RuCo2PtAl4(11-20) surface (R-3m), t_film = 10.3 Å by DFT (r2SCAN) -> work function 4.9 eV
ordered Ta0.5Nb0.5W(110) surface (Fm-3m), t_film = 9.1 Å by DFT (r2SCAN) -> work function 4.8 eV
PdNiIn2Bi (P3m1), (11-20) surface, 8.9 Å film by hybrid DFT (HSE06) -> work function 4.3 eV
Mg5Ga4Al4(110) surface (I4/m), t_film = 7.7 Å by DFT-PBEsol -> work function 3.8 eV
Sc3GaO(10-10) surface (P6_3/mmc), t_film = 21.0 Å by DFT-PBEsol -> work function 4.0 eV
Mg7Sn (I4/mmm), (100) surface, 4.5 Å film by DFT-PBEsol -> work function 3.8 eV
V2MoPd(110) surface (P4/mmm), t_film = 6.5 Å by DFT (r2SCAN) -> work function 4.6 eV
CaLaPdAu(110) surface (F-43m), t_film = 12.7 Å by rMS-RPBEl -> work function 2.5 eV
CaMgLaAg (P4mm), (110) surface, 10.6 Å film by mBEEF -> work function 3.1 eV
ZrV3C4(11-20) surface (R-3m), t_film = 4.5 Å by hybrid DFT (HSE06) -> work function 4.1 eV
LaCoPdP2(110) surface (P4/nmm), t_film = 6.2 Å by DFT (r2SCAN) -> work function 3.9 eV
Ti2ZrMoSe8, two-dimensional structure by DFT (LDA) (remark: doubtful) -> work function 5.5 eV
Ta4CN(010) surface (C2/m), t_film = 7.7 Å by hybrid DFT (HSE06) -> work function 3.6 eV
HfZr2Ru3 (P-3m1), (10-10) surface, 7.9 Å film by DFT (r2SCAN) -> work function 3.5 eV
Ti5Sn, (100)-oriented slab, ca. 8 Å thick, outermost titanium exchanged for hafnium by BEEF-vdW -> work function 4.4 eV
Ni3Te2Se4(010) surface (C2/m), t_film = 7.3 Å by DFT (LDA) -> work function 5.1 eV
PtPd5Ag4 (P4/mmm), (110) surface, 7.9 Å film by DFT-PBEsol -> work function 5.0 eV
Zr4CuGa(101) surface (P4/mcc), t_film = 8.1 Å by EV93 -> work function 3.1 eV
MoRu2 (C2/m), (110) surface, 10.5 Å film by DFT (r2SCAN) -> work function 4.1 eV
LaTi2Rh2 (I4/mmm), (100) surface, 4.3 Å film by hybrid DFT (HSE06) -> work function 3.6 eV
NiAg2Cu4 (I4mm), (100) surface, 6.9 Å film by DFT (LDA) (remark: doubtful: the cells may differ in a second way, such as a distortion that only some of them made, so their differences needn't come from the stated change) -> work function 4.7 eV
Bi2Te3-type indium(III) telluride, two-dimensional structure, 3-layer by DFT (LDA) -> work function 5.5 eV
Mg2Rh2Si(100) surface (P4/mbm), t_film = 12.1 Å by DFT-PBEsol -> work function 3.9 eV
AuBi2Sb (R-3m), (10-10) surface, 5.0 Å film by DFT (LDA) -> work function 4.1 eV